First-principles data

Ta2TiV2N5 (P3m1)
functional: PBEsol
bulk modulus B: 335 GPa